DFT results

compound & case & theory & result \\
\hline
gaseous CoOCl2 & name: dichlorooxocobalt & ωB97M-V//ωB97X-D3(BJ) & Cl 3p contribution to the hole orbital after ionisation without geometry relaxation 80 %; O 2p contribution to the hole orbital after ionisation without geometry relaxation 14 %; Co 3d contribution to the hole orbital after ionisation without geometry relaxation 6 %; RMS radius of the orbital vacated by vertical ionization 2.2 angstrom \\
gaseous TaHCl4 & name: tetrachlorohydridotantalum & ωB97M-V//ωB97X-D3(BJ) & Cl 3p contribution to the hole orbital after ionisation without geometry relaxation 63 %; H 1s contribution to the hole orbital after ionisation without geometry relaxation 22 %; Ta 5d contribution to the hole orbital after ionisation without geometry relaxation 11 %; RMS radius of the orbital vacated by vertical ionization 2.2 angstrom \\
gaseous PtCl2(CO)2 & name: dicarbonyldichloroplatinum & ωB97M-V//ωB97X-D3(BJ) & Cl 3p contribution to the hole orbital after ionisation without geometry relaxation 82 %; Pt 5d contribution to the hole orbital after ionisation without geometry relaxation 16 %; RMS radius of the orbital vacated by vertical ionization 2.0 angstrom \\
gaseous WOCl4(NCMe) & name: (acetonitrile)tetrachlorooxotungsten & ωB97M-V//ωB97X-D3(BJ) & Cl 3p contribution to the hole orbital after ionisation without geometry relaxation 100 %; RMS radius of the orbital vacated by vertical ionization 2.5 angstrom \\
gaseous BCl(OH)2 & name: chlorodihydroxyborane & ωB97M-V//ωB97X-D3(BJ) & Cl 3p contribution to the hole orbital after ionisation without geometry relaxation 83 %; O 2p contribution to the hole orbital after ionisation without geometry relaxation 16 %; RMS radius of the orbital vacated by vertical ionization 1.5 angstrom \\
gaseous CuCl(PH3) & name: chloro(phosphine)copper & ωB97M-V//ωB97X-D3(BJ) & Cl 3p contribution to the hole orbital after ionisation without geometry relaxation 66 %; Cu 3d contribution to the hole orbital after ionisation without geometry relaxation 31 %; RMS radius of the orbital vacated by vertical ionization 1.5 angstrom \\
gaseous ZrFCl3 & name: trichlorofluorozirconium & ωB97M-V//ωB97X-D3(BJ) & Cl 3p contribution to the hole orbital after ionisation without geometry relaxation 100 %; RMS radius of the orbital vacated by vertical ionization 2.4 angstrom \\
gaseous GeFCl3 & name: trichlorofluorogermane & ωB97M-V//ωB97X-D3(BJ) & Cl 3p contribution to the hole orbital after ionisation without geometry relaxation 100 %; RMS radius of the orbital vacated by vertical ionization 2.3 angstrom \\
gaseous PtCl4 & name: platinum tetrachloride & ωB97M-V//ωB97X-D3(BJ) & Cl 3p contribution to the hole orbital after ionisation without geometry relaxation 84 %; Pt 5d contribution to the hole orbital after ionisation without geometry relaxation 16 %; RMS radius of the orbital vacated by vertical ionization 2.3 angstrom \\
gaseous MoH2Cl4 & name: tetrachlorodihydridomolybdenum & ωB97M-V//ωB97X-D3(BJ) & Cl 3p contribution to the hole orbital after ionisation without geometry relaxation 60 %; Mo 4d contribution to the hole orbital after ionisation without geometry relaxation 20 %; H 1s contribution to the hole orbital after ionisation without geometry relaxation 18 %; RMS radius of the orbital vacated by vertical ionization 2.2 angstrom \\
gaseous CuCl(C2H4) & name: chloro(ethylene)copper & ωB97M-V//ωB97X-D3(BJ) & Cl 3p contribution to the hole orbital after ionisation without geometry relaxation 66 %; Cu 3d contribution to the hole orbital after ionisation without geometry relaxation 33 %; RMS radius of the orbital vacated by vertical ionization 1.5 angstrom \\